PET-MAD-S 1.6 (machine-learned potential) predicts that Ag₂IBr (space group Amm2) has a ΔHf of -0.41 eV per atom.